Sn_Ru substitution at the Σ3 (111)[1-10] STGB in CsCl-type RuAl, 6.49 solute atoms/nm² by PBEsol + Landauer transport (remark: the same calculation in r2SCAN missed its lab check on pure metals' clean boundaries; the solute hardly binds there; the solute's site lies off the boundary plane; the solute changed the boundary's structure; may not be converged) -> solute-induced increase in specific grain boundary resistance 0.69 fΩ m², specific resistance 2.19 fΩ m², average probability of electron reflection 75.2 %, Landauer conductance per unit area 0.3432 ×10¹⁵ S/m²
the aqueous equilibrium [Mn(CH2N5)(H2O)5]⁺ + CH2N5⁻ ⇌ [Mn(CH2N5)2(H2O)4] + H2O, ligand, in any protonation state: 5-aminotetrazolate by ωB97M-V/SMD//B3LYP-D4 with no outer waters (remark: this method missed its lab check; the method's mean absolute error on like measurements is 9.3 log units) -> binding constant expressed as log10 K at 25 °C 3.6, standard molar Gibbs energy of reaction at 25 °C -20.3 kJ mol⁻¹
ZrO2/SiO2 gate stack on Si(001), O atom (bonded to 2 Si at 1.61 to 1.65 Å with an angle of 148°; 2.2 Å from the defect's centre; 1.1 Å into the amorphous SiO2 from the Si/SiO2 interface at the channel's upper face) at an O vacancy (charge 0; 0.1 Å into the amorphous SiO2 from the Si/SiO2 interface at the channel's upper face) in a stack by r2SCAN ΔSCF on HSE06 geometries (remark: atoms' shifts narrowly missed their lab check; one small model of the interface) -> ΔBE of O 1s (reference: mean line inside the a-SiO2 on top of the channel, defect absent) -0.59 eV
amorphous HfO2 with 6.7 F per nm², etch step *HfF5 + HF(g) → *HfF5-F + H (on 1 O) (HF splitting its H-F bond), at a site where one Hf atom starts bonded to F at 1.89, F at 2.06, F at 2.09, F at 2.15, F at 2.16, O at 1.96 Å, 1.19 nm² cell by rev-vdW-DF2//r2SCAN+rVV10 (remark: not checked against measurements; one patch of a glass that a learned potential made; one site of one small amorphous model; the surface is metastable, as it has a lower form) -> activation energy from the adsorbed state 0.24 eV, energy of the transition state relative to the isolated reactants -0.18 eV, activation energy of the reverse reaction 0.25 eV